Computed values

When polar orthorhombic (Pca2_1) Hf0.5Zr0.5O2, W on 12.5% of cation sites, compensating cation vacancies on 6.25% of cation sites (zero pressure, one Zr14Hf12W4O64 SQS) is calculated with PBEsol (remark: the polar phase is strongly distorted), the average low-frequency dielectric constant at constant strain is 27.4, the long-axis (a) static dielectric constant, strain-clamped is 24.7, the static dielectric constant along b at fixed strain is 27.4 and the polar-axis (c) static dielectric constant, strain-clamped is 30.3.